Calculated properties

When a Ga atom (bonded to 4 O at 1.82 to 1.88 Å) (the lower in coupling of 2 such) in amorphous Ga-Zn-O with Ga:Zn = 5:1 (defect-free, quenched sample 3) is calculated with DFT (r2SCAN) (remark: such values missed their lab check; a learned potential made the glass), the quadrupole coupling C_Q of ⁷¹Ga is -20.5 MHz and the field-gradient asymmetry η is 0.52.

When a Ga atom (bonded to 4 O; 2.15 Å from the defect) at an O vacancy (charge +2; the missing O was bonded to 2 Ga and 1 Zn; nearest metals Ga at 2.2 Å, Zn at 2.5 Å, Ga at 2.9 Å, Ga at 3.0 Å and Ga at 3.2 Å) in amorphous In-Ga-Zn-O (In:Ga:Zn = 1:4:1) is calculated with HSE06 on r2SCAN geometries (remark: such values missed their lab check; a learned potential made the glass; includes a lasting rearrangement of the glass), the quadrupole coupling C_Q of ⁷¹Ga is 19.4 MHz.